Simulation summary

compound  symmetry  theory  remark  direct absorption onset at α = 1 μm⁻¹ [eV]  calculated offset of the absorption onset above the band gap [eV]  direct absorption onset at α = 10 μm⁻¹ [eV]  absorption coefficient at 589 nm from direct transitions [per μm]  ideal solar cell efficiency η (thickness L = 0.5 μm, direct absorption) [%]
CeAl₂CmO₆  Imm2, orthorhombic  r²SCAN+U shifted to the HSE06 gap  -  3.90  0.48  6.45  0.00  0.1
Rb₃TiF₈  Cmcm, orthorhombic  r²SCAN shifted to the HSE06 gap  -  5.15  0.68  5.61  0.00  0.0
K3Ca2US6  C2/m  r²SCAN+rVV10 shifted to the HSE06 gap  -  3.72  0.75  3.92  0.00  1.1
C₁₁H₁₂N₂S  P1̄, triclinic  r²SCAN+rVV10 shifted to the HSE06 gap  -  4.39  0.05  4.39  0.00  0.0
C₁₀H₂₀I₈S₄  P1̄, triclinic  r²SCAN+rVV10 shifted to the HSE06 gap  -  2.87  0.09  3.21  0.00  5.8
C₁₈H₁₉NO₂  P1̄, triclinic  r²SCAN+rVV10 shifted to the HSE06 gap  -  4.17  0.00  4.30  0.00  0.0
Ca₃WO₅Cl₂  Pnma, orthorhombic  r²SCAN shifted to the HSE06 gap  -  5.34  0.29  5.59  0.00  0.0
SrB2Cl8  C2/c  r²SCAN+rVV10 shifted to the HSE06 gap  -  7.07  0.07  7.59  0.00  0.0
Ca₂Fe(BO₃)₂  C2/m, monoclinic  r²SCAN+U shifted to the HSE06 gap  -  4.83  1.04  6.03  0.00  0.0
C₁₄H₁₈F₆N₂O₂  P1̄, triclinic  r²SCAN+rVV10 shifted to the HSE06 gap  -  5.69  0.06  5.72  0.00  0.0
HoOF  R-3m  r²SCAN shifted to the HSE06 gap  4f levels left out  6.78  0.02  7.81  0.00  0.0
C₆H₁₄CuN₂O₆  P2₁, monoclinic  r²SCAN+rVV10 shifted to the HSE06 gap  -  3.95  0.04  5.07  0.00  0.0